{"formula": "reactant-side complex (gas-phase ligand exchange, ScCl₃ + Si₂H₆ → ScHCl₂ + SiH₃SiH₂Cl)", "case": "spin singlet", "xc": "r2SCAN-D4//ωB97X-D3(BJ)", "remark": "not checked against measurements", "enthalpy at 298 K relative to the separated reactants [kJ/mol]": -45.6}